Simulation summary

low-density amorphous InGaZnO4 (5.53 g/cm³), O atom (bonded to 2 In and 1 Ga; 2.59 Å from the defect) at an O vacancy (charge +2; the missing O was bonded to 1 In and 2 Ga; nearest metals In at 2.1 Å, Ga at 2.6 Å, Ga at 2.6 Å, In at 3.3 Å and Zn at 3.4 Å) | LAK on r2SCAN geometries (remark: such values missed their lab check; a learned potential made the glass) | quadrupole coupling C_Q of ¹⁷O: -3.06 MHz